* AsGaSiTe, 2D sheet, 2L, parallel, top-layer Te over bottom-layer Si: BEEF-vdW (remark: doubtful) valence band maximum below the vacuum level 5.6 eV
* AlGaLa$_{2}$Mg$_{2}$Y$_{2}$ in No. 99, SL with (m, n) = (1, 1): revTPSS (remark: doubtful: it includes the strain energy of another functional's geometry) formation energy per atom -0.3 eV per atom
* CoFeTa$_{4}$ in No. 97: GGA-PBEsol mean atomic volume 15 Å^3/atom
* HfNbS$_{2}$Te$_{2}$ in No. 156: rVV10 mean atomic volume 25 Å^3/atom